Calculated properties

Compound & Functional & Remark & Result \\
\hline
the reaction PO* → O* + P* on Si-terminated NiSi2(111) & rev-vdW-DF2 & this method missed its lab check & reaction barrier measured from the adsorbed reactant 0.79 eV \\
the reaction CHCHC(O)CHCCHC* → CCHC(O)CHCCHC* + H* on Ru(0001) & r2SCAN+rVV10//rev-vdW-DF2 & the same calculation in rev-vdW-DF2 missed its lab check & reaction barrier measured from the adsorbed reactant 0.26 eV \\
loss of one H atom from adsorbed Mo(OH)Cl$_3$ to the Mo(110) surface, leaving MoOCl$_3$* and H* & RPBE//rev-vdW-DF2 & - & reaction barrier measured from the adsorbed reactant 1.05 eV \\
loss of one H atom from adsorbed CH$_3$NCH$_2$ to the Rh(111) surface, leaving CH$_3$NCH* and H* & rev-vdW-DF2 & this method missed its lab check & reaction barrier measured from the adsorbed reactant 0.41 eV; energy of the activated complex relative to the reactant in the gas phase -1.36 eV \\
loss of one F atom from adsorbed CF$_4$ to the Ir(211) surface, leaving CF$_3$* and F* & rev-vdW-DF2 & this method missed its lab check; the barrier may be too low, as DFT didn't follow the whole path & reaction barrier measured from the adsorbed reactant 1.62 eV; energy of the activated complex relative to the reactant in the gas phase 1.44 eV \\
the reaction CH2NH* → CH2* + NH* on N/Ti-terminated TiN(100) & rev-vdW-DF2 & this method missed its lab check; the barrier may be too low, as DFT didn't follow the whole path & reaction barrier measured from the adsorbed reactant 1.88 eV; energy of the activated complex relative to the reactant in the gas phase 0.84 eV \\
isomerization of cyclic CCCHCHCH(ads) to CCHCHCHC(ads) over Al/Co-terminated CoAl (110) & RPBE//rev-vdW-DF2 & - & reaction barrier measured from the adsorbed reactant 0.55 eV \\